Simulation summary

PBEsol gives Cs3RbCl4 (Im-3m) a bulk modulus K of 19 GPa.
PBE gives cubic ordered Sc0.75In0.25N (Pm-3m) a bulk modulus K of 183 GPa.
PET-OMAD-S (machine-learned potential) predicts that orthorhombic AgZnZr4 (Cmmm) has a bulk modulus K of 97 GPa.
PBEsol gives Li4AlGa3C4 (P-43m) a bulk modulus K of 130 GPa.